DFT results

Formula  Case  Theory  Remark  O K-edge absorption onset shift relative to the same atom without the defect [eV]  O K-edge XAS spectral centroid relative to that of the same atom in the absence of the defect [eV]
amorphous In-Ga-Zn oxide (In:Ga:Zn = 5:1:6)  O atom (neighbours Zn at 1.96 Å (which has 4 O), Zn at 2.02 Å (4 O), Zn at 2.08 Å (3 O), In at 2.26 Å (6 O); 2.35 Å from the defect) at an O vacancy (charge 0; the missing O was bonded to 4 Zn; nearest metals Zn at 1.6 Å, Zn at 1.6 Å, Zn at 1.7 Å, Zn at 2.1 Å and Ga at 3.5 Å)  r²SCAN with a full core hole  such values missed their lab check; a learned potential made the glass  -0.03  0.04
amorphous In-Ga-Zn-O (In:Ga:Zn = 2:3:1)  O atom (neighbours Ga at 1.90 Å (which has 5 O), Ga at 2.01 Å (5 O), In at 2.17 Å (6 O), Ga at 2.19 Å (5 O); 2.4 Å from the defect) at an O vacancy (charge +2; the missing O was bonded to 1 In and 2 Ga; nearest metals In at 2.1 Å, Ga at 2.3 Å, Ga at 2.5 Å, Ga at 2.6 Å and Ga at 3.5 Å)  LAK with a full core hole on r²SCAN geometries  such values missed their lab check; a learned potential made the glass  -0.35  0.14
gallium zinc oxide (amorphous, 1 Ga per 5 Zn)  O atom (of a hydroxyl; neighbours Ga at 1.84 Å (which has 4 O), Zn at 2.03 Å (4 O); H at 0.987 Å; 0.99 Å from the defect) at interstitial H (charge +1; as a hydroxyl; nearest metals Zn at 2.3 Å, Zn at 2.4 Å, Zn at 2.4 Å, Ga at 2.6 Å and Zn at 3.1 Å)  LAK with a full core hole on r²SCAN geometries  such values missed their lab check; a learned potential made the glass; includes a lasting rearrangement of the glass  1.90  1.42
indium zinc oxide (amorphous, 1 In per 3 Zn)  O atom (neighbours Zn at 1.91 Å (which has 3 O), In at 2.11 Å (6 O), Zn at 2.13 Å (4 O), Zn at 2.18 Å (4 O); 2.73 Å from the defect) at an O vacancy (charge +2; the missing O was bonded to 4 Zn; nearest metals Zn at 1.5 Å, Zn at 1.9 Å, Zn at 2.8 Å, Zn at 2.9 Å and Zn at 3.0 Å)  LAK with a full core hole on r²SCAN geometries  such values missed their lab check; a learned potential made the glass; includes a lasting rearrangement of the glass  0.43  -0.29
indium zinc oxide (amorphous, 1 In per 2 Zn)  O atom (neighbours Zn at 1.88 Å (which has 3 O), In at 2.16 Å (5 O), In at 2.23 Å (6 O), In at 2.51 Å (6 O); 2.62 Å from the defect) at an O vacancy (charge +2; the missing O was bonded to 2 In and 2 Zn; nearest metals In at 2.2 Å, Zn at 2.3 Å, Zn at 2.4 Å, In at 2.6 Å and Zn at 3.4 Å)  LAK with a full core hole on r²SCAN geometries  such values missed their lab check; a learned potential made the glass; includes a lasting rearrangement of the glass  -0.44  -0.20
amorphous In-Ga-Zn-O (In:Ga:Zn = 3:1:2)  O atom (of a hydroxyl; neighbours In at 2.08 Å (which has 6 O), In at 2.13 Å (6 O), Zn at 2.15 Å (5 O); H at 1.005 Å; 1.01 Å from the defect) at interstitial H (charge +1; as a hydroxyl; nearest metals In at 2.5 Å, Ga at 2.5 Å, In at 2.6 Å, In at 2.7 Å and Zn at 2.8 Å)  r²SCAN with half a core hole  such values missed their lab check; a learned potential made the glass  2.03  1.60
indium gallium oxide (amorphous, 3 In per 1 Ga)  O atom (neighbours Ga at 1.86 Å (which has 4 O), In at 2.07 Å (6 O), In at 2.09 Å (6 O); 2.92 Å from the defect) at an O vacancy (charge +2; the missing O was bonded to 4 In; nearest metals In at 2.5 Å, In at 2.6 Å, In at 2.7 Å, In at 2.8 Å and Ga at 2.9 Å)  r²SCAN with half a core hole  such values missed their lab check; a learned potential made the glass  -0.59  0.41
amorphous In-Ga-Zn-O (In:Ga:Zn = 1:3:2)  O atom (neighbours Ga at 1.87 Å (which has 4 O), Zn at 2.13 Å (5 O), Ga at 2.19 Å (5 O), In at 2.26 Å (6 O); 2.6 Å from the defect) at an O vacancy (charge +2; the missing O was bonded to 1 In and 2 Ga; nearest metals In at 2.2 Å, Ga at 2.4 Å, Ga at 2.8 Å, Ga at 2.9 Å and Zn at 3.0 Å)  r²SCAN with half a core hole  such values missed their lab check; a learned potential made the glass  0.13  -0.21
amorphous In-Ga-Zn-O (In:Ga:Zn = 1:1:4)  O atom (neighbours Ga at 1.92 Å (which has 4 O), Zn at 1.96 Å (4 O), Zn at 2.03 Å (3 O), Zn at 2.15 Å (5 O); 2.89 Å from the defect) at an O vacancy (charge 0; the missing O was bonded to 1 Ga and 2 Zn; nearest metals Ga at 1.5 Å, Zn at 1.7 Å, Zn at 2.2 Å, Zn at 3.1 Å and Zn at 3.2 Å)  r²SCAN with a full core hole  such values missed their lab check; a learned potential made the glass  -0.34  0.15
low-density a-InGaZnO4 model with ρ = 5.24 g·cm⁻³  O atom (neighbours Ga at 1.90 Å (which has 4 O), Ga at 1.93 Å (5 O), In at 2.06 Å (4 O); 2.32 Å from the defect) at an O vacancy (charge +2; the missing O was bonded to 1 In, 1 Ga and 1 Zn; nearest metals Ga at 2.1 Å, In at 2.4 Å, Zn at 2.4 Å, Zn at 2.8 Å and In at 3.2 Å)  LAK with a full core hole on r²SCAN geometries  such values missed their lab check; a learned potential made the glass  -0.57  -0.49
amorphous In-Ga-Zn-O (In:Ga:Zn = 3:2:1)  O atom (of a hydroxyl; neighbours Ga at 2.02 Å (which has 5 O), In at 2.17 Å (6 O), In at 2.21 Å (6 O); H at 0.994 Å; 0.99 Å from the defect) at interstitial H (charge +1; as a hydroxyl; nearest metals Ga at 2.4 Å, Ga at 2.6 Å, Ga at 2.6 Å, In at 2.6 Å and In at 2.9 Å)  r²SCAN with a full core hole  such values missed their lab check; a learned potential made the glass  2.15  1.28
amorphous In-Ga-Zn-O (In:Ga:Zn = 10:1:1)  O atom (neighbours In at 2.07 Å (which has 5 O), In at 2.18 Å (6 O), In at 2.18 Å (6 O); 1.93 Å from the defect) at an O vacancy (charge +2; the missing O was bonded to 4 In; nearest metals In at 2.1 Å, In at 2.2 Å, In at 2.5 Å, In at 2.7 Å and In at 3.0 Å)  r²SCAN with a full core hole  such values missed their lab check; a learned potential made the glass; includes a lasting rearrangement of the glass  -0.33  0.01